Simulation summary

Formula  Symmetry  System  Method  Result
TiNbN₂  P-6, #174  in the NbRuN₂ lattice  DFT-PBEsol  mean distance to the nearest neighbour 2.025 Å; mean distance from the Ti site to its first shell of neighbours 2.044 Å
AgIrPt₂  C2/m, #12  in the Ru₂IrAg lattice  DFT-PBEsol  mean distance to the nearest neighbour 2.688 Å; mean distance from the Pt site to its 12 nearest neighbours 2.724 Å
InBr  Cmcm, #63  in the InI lattice  DFT-PBEsol  mean distance to the nearest neighbour 2.967 Å; mean distance from the Br site to its 5 nearest neighbours 3.283 Å
In4SeS3  Pm  +1.2% shear strain between [001] and [010]  DFT-PBEsol  mean distance to the nearest neighbour 2.539 Å; shortest distance from In to its first shell of neighbours 2.511 Å; longest distance from In to its first shell of neighbours 2.780 Å
Al6Te3SeS2  -  sheet  DFT-r2SCAN  mean distance to the nearest neighbour 2.452 Å; height between the outermost atoms 5.384 Å; lattice constant a 3.875 Å; lattice constant b 19.94 Å; mean distance from the Al site to its 4 nearest neighbours 2.534 Å
Cd₂Rb₂Cl₃I₃  P-4m2, #115  in the Cs₂Cd₂Cl₃I₃ lattice  DFT-PBE  mean distance to the nearest neighbour 3.025 Å; mean distance from the Rb site to its 12 nearest neighbours 4.047 Å
SnGe₃Si₂N₈  Pm, #6  ε_biax = +1.5% in the (001) plane, all other strains zero  DFT (LDA)  mean distance to the nearest neighbour 1.797 Å; shortest distance from Si to its first shell of neighbours 1.746 Å; longest distance from Si to its first shell of neighbours 1.835 Å
AuHf₂  I4/mmm, #139  ε_biax = +1.5% in the (001) plane, all other strains zero  DFT-PBEsol  mean distance to the nearest neighbour 2.967 Å; shortest distance from Au to its first shell of neighbours 2.967 Å; longest distance from Au to its first shell of neighbours 3.257 Å
GaHg₂Ni₃  P4/mmm, #123  +1.5% uniaxial deformation along [110], cell otherwise fixed  DFT-PBE  mean distance to the nearest neighbour 2.619 Å; shortest distance from Ga to its first shell of neighbours 2.493 Å; longest distance from Ga to its first shell of neighbours 2.519 Å
Ru₂LaKO₆  Amm2, #38  ε_biax = +4.5% in the (001) plane, all other strains zero  DFT-PBEsol  mean distance to the nearest neighbour 2.129 Å; shortest distance from O to its first shell of neighbours 1.908 Å; longest distance from O to its first shell of neighbours 2.109 Å
TiWTa₂O₈  Pm, #6  in the V₂WTiO₈ lattice  DFT-PBE  mean distance to the nearest neighbour 1.947 Å; mean distance from the Ta site to its 6 nearest neighbours 2.002 Å
ZrIn₂CaO₆  R32, #155  in the PbIn₂ZrO₆ lattice  DFT-r2SCAN  mean distance to the nearest neighbour 2.086 Å; mean distance from the Ca site to its 3 nearest neighbours 2.249 Å